1. monoclinic Ba3In2P4 [C2/c]: Boltzmann equation in r2SCAN+rVV10 off-diagonal fraction κOD/κL at room temperature (BTE, r2SCAN) 8.15 %, κph anisotropy ratio (max/min, 300 K, r2SCAN-BTE) 1.22, smallest eigenvalue of the κL tensor at room temperature (r2SCAN-BTE) 1.40 W m⁻¹ K⁻¹, mean ratio of phonon line width to phonon frequency at room temperature (DFT-BTE, r2SCAN) 1.92 %, average κL at room temperature (BTE, r2SCAN) 1.57 W m⁻¹ K⁻¹
2. hexagonal FeSn2 [P6222]: r2SCAN formation enthalpy 0.2 eV atom⁻¹
3. Ho3ScO6 [Ia-3]: r2SCAN formation enthalpy -3.9 eV atom⁻¹
4. rhombohedral MgScAlO4 [R3m]: r2SCAN G-modulus 81 GPa, Young's modulus of elasticity 211 GPa
5. ZrWO4 [I41/amd]: r2SCAN volumetric mass density 8.92 g/cm3, E_hull (compound itself excluded from the hull) 205 meV per atom, cohesion energy 6.89 eV atom⁻¹
6. antifluorite Mg2C, temperature: 300: HSE06 HSE06 κph(300 K) along the crystallographic c axis from the Peierls–Boltzmann equation 31.49 W m⁻¹ K⁻¹
7. MnInAlS4 [Pnma]: r2SCAN bulk modulus K 71 GPa
8. rhombohedral InSbS2 [R-3m]: r2SCAN+rVV10 average volume per atom 25 Å3/atom
9. orthorhombic LiRa3Zr5Ta3O21 [Cmc21]: r2SCAN bulk modulus K 143 GPa
10. wurtzite AlN: derived from first-order quasi-harmonic phonons in HSE06 (with r2SCAN's k-mesh correction) HSE06 mismatch in average coefficient of linear thermal expansion at room temperature against a target of 17 × 10⁻⁶/K 14.09 ppm/°C
11. tetragonal Nb2Ru3Cd [P4/mmm]: r2SCAN formation enthalpy -0.3 eV atom⁻¹
12. orthorhombic CaMgPd [Pnma]: phonons alone in r2SCAN, at 300 K r2SCAN electron mean free path at room temperature 17.5 nm
13. Föppl-structure Li2O2: r2SCAN+U+rVV10 lattice thermal conductivity along the most conductive direction at room temperature (BTE, r2SCAN+U) 8.40 W m⁻¹ K⁻¹
14. Heusler Co2ZrSn (110): r2SCAN workfunction 4.1 eV
15. NiAs-type TiSb (11-24) [P63/mmc]: r2SCAN+rVV10 workfunction 4.2 eV
16. orthorhombic ordered Ga0.5Al0.5N [Pna21], temperature: 300: r2SCAN κL along c at room temperature (r2SCAN-BTE) 110.67 W m⁻¹ K⁻¹